First-principles data

a single gas-phase pair of neutral Ir atoms (lowest state found, E_int/Vnn, with Vnn the nuclear repulsion energy) was studied in scalar-relativistic r²SCAN (remark: not checked against measurements; lacks spin-orbit coupling, which matters here), where its screening function (1.1 Å apart) equals 0.00239, its screening function (1.2 Å apart) equals 0.00157, its screening function (1.3 Å apart) equals 0.00101, its screening function (1.4 Å apart) equals 0.000628, its screening function (1.5 Å apart) equals 0.000371 and its screening function (1.6 Å apart) equals 0.000200.
wurtzite Al0.67Sc0.33N with B on 16.7% of the cation sites ((0001) film at +3% biaxial strain, one quasi-random Al24Sc16B8N48 cell, single domain) was studied in r²SCAN+rVV10 (remark: this method missed its lab check), where its piezoelectric constant d33,f of a clamped film (along its normal) equals 19.26 pm/V.
Within r2SCAN, a Zn atom (bonded to 4 O; 3.04 Å from the defect) at an O vacancy holding one H (charge -1; as H on metal; the missing O was bonded to 3 Ga; nearest metals Ga at 1.4 Å, Zn at 2.0 Å, Ga at 2.3 Å, Zn at 3.0 Å and Ga at 3.2 Å) in a-In–Ga–Zn–O with cation ratio In:Ga:Zn = 1:2:1 (remark: not checked against measurements; a learned potential made the glass; metals trap two of the electrons, and in HSE06 such forms are almost never as stable as charge +1; without the cell's charged background, about 0.2 eV higher per unit of positive charge; with the core hole its sign may differ) is found to have an initial-state Zn 1s binding-energy shift (relative to its element's mean in the defect-free film) of -0.13 eV and an initial-state Zn 1s binding-energy shift (relative to the same atom without the defect) of 0.07 eV.
Within r²SCAN+rVV10, a free-standing (010) film of 6 cation layers cut from monoclinic (P21/c) Hf0.5Zr0.5O2 (Hf and Zr in alternate planes, 2×1 cell, bare) (remark: the same calculation in HSE06 missed its lab check; the k-mesh can miss a band edge) is found to have an ionisation energy (from the bulk band edge, mean of both faces) of 8.17 eV.
Within RPBE//rev-vdW-DF2, scission of surface-bound Mo(CO)(NO) into surface-bound Mo(CO) and NO on Mo(110) (remark: the saddle has no imaginary mode on a rigid slab; an earlier saddle may be higher) is found to have an activation barrier from the adsorbed reactant of 0.70 eV.
Within DD-RSH-CAM, Na in an interstitial position (Na_i) in B-ditantalum pentoxide (remark: this charge state isn't settled) is found to have a distance from the Na atom to its nearest neighbour, O (charge +1) of 2.05 Å and a distance from the Na atom to its nearest neighbour, O (charge 0) of 2.06 Å.
Within HSE06 ΔSCF on r²SCAN+rVV10 geometries, a C atom (bonded to 2 H and 2 C) of gaseous ethylbenzene (PhEt) (free molecule) is found to have a core-level C 1s binding energy (from the vacuum level, calibrated to one measured line) of 290.63 eV and a core-level C 1s binding-energy shift (relative to C bonded to 4 H in gaseous CH4) of -0.21 eV.
Within r2SCAN, B on the Si site (BSi) in quartz (silicon(IV) oxide) [P3_221, #154] (net spin moment: 1 μB for charge 0, 0 μB for charge -1) (remark: this method missed its lab check) is found to have a transition level above valence band (0/-1) of 1.08 eV and a transition level below conduction band (0/-1) of 5.53 eV.
the sixth transition state in the aqueous cleavage of the Si-N bond of Si(NH2)2F-NHSiH3 (a cluster model of silicon nitride) by NH2OH (by its O) (3 further explicit waters, etchant at 1 mol/L, associative path; at this point: H transfer) was studied in B3LYP-D4/C-PCM, where its Si-N distance (bond to the leaving group) equals 1.908 Å and its magnitude of the imaginary frequency equals 907 cm-1.
the reaction SiH2Cl2* → SiH2Cl* + Cl* on Ru(0001) was studied in harmonic transition-state theory on RPBE//rev-vdW-DF2 (remark: it probably has a faster way to split; no saddle was found on the path; a reactant or product has no intact minimum), where its log10 of the backward rate constant in s⁻¹ (300 °C, per site at unit coverages) equals -10.2.
the Σ7 (321) twin boundary in B20 CoSi was studied in PBEsol + Landauer transport (remark: the same calculation in r2SCAN missed its lab check on pure metals' clean boundaries; sensitive to the cell, as the crystal has few channels; its magnetic state is unsure), where its specific resistance equals 31.1 fΩ m², its mean electron reflection probability equals 70.2 % and its Landauer conductance per area equals 0.02261 ×10¹⁵ S/m².
Within ωB97M(2) with measured sublimation enthalpies and rev-vdW-DF2's formation energy of the solid, the reaction CoCp2(g) + 47/14 Al(CH3)3(g) → CoAl(s) + 33/14 Al(CH3)2Cp(g) + 25/7 CH4(g) (remark: the same calculation in ωB97M-V missed its lab check) is found to have a reaction enthalpy at 298 K of -2.12 eV.
Cr on the Li site (CrLi) in ferroelectric lithium metaniobate [R3c, #161] (Δμi = 0 for all elements, relative to the elemental phases) was studied in HSE06 (remark: an unsure finite-size correction; a hybrid suits this metal reservoir poorly; not checked against measurements), where its formation energy with Fermi level at valence band top (charge +5) equals -10.11 eV.
An O atom (bonded to 2 In, 1 Ga and 1 Zn; 3.30 Å from the defect) at an O vacancy (charge +2; the missing O was bonded to 2 Ga and 1 Zn; nearest metals Ga at 2.3 Å, Zn at 2.4 Å, Ga at 2.4 Å, Ga at 3.1 Å and In at 3.5 Å) in amorphous InGaZnO4 was studied in r2SCAN (remark: not checked against measurements; a learned potential made the glass; without the cell's charged background, about 0.2 eV higher per unit of positive charge; with the core hole its sign may differ), where its initial-state O 1s binding-energy shift (relative to its element's mean in the defect-free film) equals 0.22 eV and its initial-state O 1s binding-energy shift (relative to the same atom without the defect) equals 0.20 eV.
Within PBEsol ΔSCF on r²SCAN+rVV10 geometries, a C atom (bonded to 3 H and C) of intact adsorbed HNEtMe on clean NiAl(110) surface (adsorption density 1.08 nm⁻²) (remark: its lab check passed, but had no case like this; the hole is probably overscreened in this small cell; a charge-transfer final state, so the main line may lie higher) is found to have a core-level C 1s binding energy (from the Fermi level, calibrated to one measured line) of 285.96 eV.
Within optB88-vdW//rev-vdW-DF2, scission of surface-bound CCHCHC(C)O into surface-bound CHCHC and CCO on Rh(211) (remark: the same calculation in rev-vdW-DF2 missed its lab check) is found to have an activation barrier from the adsorbed reactant of 1.04 eV.
the gas-phase dissociative ionization e⁻ + WO2(OMe)2 → WO(OMe)2⁺ + O + 2 e⁻ was studied in r²SCAN-D4//ωB97X-D3(BJ) (remark: not checked against measurements), where its thermochemical threshold energy at 0 K equals 14.29 eV.
a free-standing (101) slab of tetragonal (P42/nmc) HfO2 with 6 cation layers (indices referred to a 3.6 × 3.6 × 5.2 Å cell, clean surfaces, 2 Sm substituting for Hf and 1 O vacancy per 45 Å² surface cell, dopants in the second cation layer from the surface) was studied in r²SCAN on r²SCAN+rVV10 geometries (remark: the same calculation in r2SCAN+rVV10 missed its lab check; the doped film is only metastable; the doped film is only metastable with the dopants in the middle), where its segregation energy from the film's middle (negative if favorable) equals -0.511 eV per Sm.
Within r2SCAN, a vacancy on the O sublattice paired with N on the O site (VO–NO) in cassiterite (tin(IV) oxide) (charge state +1) (remark: such values missed their lab check) is found to have an initial-state O 1s binding-energy shift from the perfect crystal (mean over 4 atoms 2.6 Å from the defect's centre) of 0.32 eV, an initial-state O 1s binding-energy shift from the perfect crystal (mean over 4 atoms 3.8 Å from the defect's centre) of 0.72 eV, an initial-state O 1s binding-energy shift from the perfect crystal (mean over 3 atoms 4.0 Å from the defect's centre) of 0.23 eV and an initial-state O 1s binding-energy shift from the perfect crystal (one atom 5.5 Å from the defect's centre) of 0.60 eV.
Within HSE06 ΔSCF on r²SCAN geometries, an O atom (of a hydroxyl; neighbours Zn at 2.11 Å (which has 4 O), In at 2.26 Å (6 O), In at 2.28 Å (5 O); H at 0.977 Å; 0.98 Å from the defect) at interstitial H (charge +1; as a hydroxyl; nearest metals In at 2.6 Å, In at 2.7 Å, Zn at 2.9 Å, In at 2.9 Å and In at 3.1 Å) in a-In–Ga–Zn–O with cation ratio In:Ga:Zn = 3:1:1 (remark: a learned potential made the glass; without the cell's charged background, about 0.2 eV higher per unit of positive charge) is found to have a core-level O 1s binding-energy shift (relative to its element's mean in the defect-free film) of 1.80 eV.
The reaction La-O + H2O → La-OH + H-O of one molecule with one La-O bond in amorphous La2Si2O7 (at one 2.16 Å bond picked for a low transition state, with the attacked La bonded to 6 O, and the leaving O to 3 La at angles of 127° and 138° to the bond) was studied in rev-vdW-DF2 on r²SCAN+rVV10 geometries (remark: barely checked against measurements; a learned potential made the glass; probably about 0.2 eV too low, to judge by coupled cluster on molecules; the search is unsure in glasses with a metal; the attacked bond doesn't fully break; a higher saddle may lie on the way), where its transition-state energy (relative to the free gas and the empty glass) equals -0.60 eV.
atomic I adlayer on Si-terminated NiSi2(111) (surface cell area 1.15 nm²) was studied in optB88-vdW//rev-vdW-DF2 (remark: not checked against measurements), where its mean formation energy per adsorbate (0.9 per nm², against I2(g)) equals -1.43 eV, its mean formation energy per adsorbate (1.7 per nm², against I2(g)) equals -1.45 eV, its mean formation energy per adsorbate (2.6 per nm², against I2(g)) equals -1.44 eV, its mean formation energy per adsorbate (3.5 per nm², against I2(g)) equals -1.38 eV, its mean formation energy per adsorbate (4.3 per nm², against I2(g)) equals -1.33 eV and its mean formation energy per adsorbate (5.2 per nm², against I2(g)) equals -1.28 eV.
Within r²SCAN+rVV10, the reaction 1/2 Cl2(g) → Cl(surface) on TaN(100) slab (cubic polymorph), initially bare, with Cl surface coverage of 15.6 atoms per square nanometre (0.77 nm² surface cell) (remark: not checked against measurements; a rebuilt layer, which a real surface needn't reach; r2SCAN+rVV10's magnetism here may be an artefact; the slab may be too thin; the starting surface has a lower form) is found to have a mean reaction energy (from zero up to this coverage) of -2.42 eV and a mean reaction energy (from 10.4 per nm² up to this coverage) of -2.01 eV.
B segregant at the Ti-terminated Rh(111)/TiN(111) coincidence interface (1.00 nm² of interface per solute atom, surface cell ratio 16:13, relative rotation 13.9°, residual TiN strain -0.4% / -0.4%) was studied in RPBE (remark: the same calculation in r2SCAN missed its lab check; an idealized interface, with no sites tried inside the TiN; the conductor would break within itself first), where its Rice-Wang change in the work of separation per solute atom (negative if embrittling) (solute on the Rh fracture surface) equals 0.04 eV.
Within r²SCAN+rVV10, polar orthorhombic (Pca21) ZrO2 with Al on 12.5% of the cation sites and F on 6.25% of the anion sites (fully relaxed, single Zr28Al4O60F4 SQS) (remark: the polar phase is strongly distorted; a more distorted form of the stress-free polar phase is lower) is found to have an effective coordination number of F of 1.9 and a mean bond length of F of 2.049 Å.
an O vacancy holding two H in amorphous In-Ga-Zn oxide (In:Ga:Zn = 2:3:1) (mean over sites) was studied in DD-PBE0 + transition-state theory with r²SCAN prefactors (remark: a learned potential made the glass; not checked against measurements; in r2SCAN it would probably ionise first at some sites; a larger cell would probably lower r2SCAN's barrier at some sites), where its log10 of the lowest-barrier hop's rate per second (charge 0, from two H on metals to H2, at 100 °C) equals -5.6, its log10 of the lowest-barrier hop's rate per second (charge 0, from two H on metals to H2, at 250 °C) equals -0.2 and its log10 of the lowest-barrier hop's rate per second (charge 0, from two H on metals to H2, at 400 °C) equals 2.9.
Within r²SCAN+rVV10, initially clean TiN(100) after adsorption of 11.2 Br atoms per nm² (0.71 nm² surface cell) (remark: a rebuilt layer, which a real surface needn't reach) is found to have a mean Bader charge before the modification (lifted surface Ti bonded to 5 Br of the added atoms) of 1.84 e and a mean Bader charge after the modification (lifted surface Ti bonded to 5 Br of the added atoms) of 1.88 e.
Off-center N on Mo's site in Mo3Al [Pm-3n] was studied in RPBE + defect scattering theory (remark: not checked against measurements; another form has nearly the same energy), where its residual resistivity in the dilute limit equals 41.3 μΩ cm per at.%.
Ba on the Ga site (BaGa) in ZB gallium monoarsenide (Δμi = 0 for all elements, relative to the elemental phases) was studied in HSE06 (remark: not converged with the cell's size; not checked against measurements), where its formation energy with Fermi level at valence band top (charge +1) equals 1.66 eV.
Within r2SCAN, an In atom (bonded to 6 O; 2.90 Å from the defect) at interstitial H (charge -1; as a hydroxyl; nearest metals Ga at 2.4 Å, Zn at 2.6 Å, In at 2.9 Å, Zn at 3.0 Å and Zn at 3.0 Å) in a-In–Ga–Zn–O with cation ratio In:Ga:Zn = 1:3:2 (remark: such values missed their lab check, which had only other elements; a learned potential made the glass; metals trap two of the electrons, and in HSE06 such forms are almost never as stable as charge +1; includes a lasting rearrangement of the glass) is found to have a quadrupole coupling C_Q of ¹¹⁵In of 327 MHz and a field-gradient asymmetry η of 0.65.
the 4H polytype of SiC (P6₃mc) with gallium substituted for 2.08% of its silicon atoms (1.0×10²¹ dopants per cm³) (neutral dopants periodically arranged on hexagonal sites (4 C neighbors, symmetry 3m), undoped lattice constants from r2SCAN, SOC omitted) was studied in HSE06 on r²SCAN geometries (remark: this method missed its lab check; another form is close in energy, and other methods may prefer it), where its optical effective mass along c (undoped host with as many holes in rigid bands) equals 0.959 m_e and its optical effective mass perpendicular to c (undoped host with as many holes in rigid bands) equals 1.08 m_e.
Within optB88-vdW//r²SCAN+rVV10, the reaction MoO2Cl2 → MoO2Cl2* (between the inhibitors) at a full inhibitor layer of pyridine (bound by pyridine → C5H4N* + H*; 3.8 per nm²) on bare (001) face of TiSi2 in the C54 structure (Strukturbericht notation) (1.57 nm² supercell) (remark: not checked against measurements; the slab has a lower form) is found to have a reaction energy (from the separated reactants to the adsorbed products) of -1.96 eV.